Calculated properties

compound, space group, method, E_f [eV/atom]
Sr2ZnGe2OSe4S2, No. 113, r2SCAN meta-GGA, -1.35
CaMg2Pd, Cmcm, r2SCAN meta-GGA, -0.48
EuThF6, No. 187, r2SCAN meta-GGA, -4.28
Rb2Li6Pd, P-3m1, r2SCAN meta-GGA, -0.05
orthorhombic SrSnO3, No. 62, r2SCAN meta-GGA, -2.48
Na2MgBeH6, No. 225, r2SCAN meta-GGA, -0.18
Y3Pd5, Cmcm, r2SCAN meta-GGA, -0.93
Hg2SCl2, No. 122, r2SCAN meta-GGA, -0.55
Pa3U, Pm-3m, DFT (PBE), 0.10
AgSb2Te4, No. 160, r2SCAN+D4, -0.04
Cu2ZnSiO4, No. 15, r2SCAN meta-GGA, -1.65
CrMn, No. 221, r2SCAN+rVV10, 0.03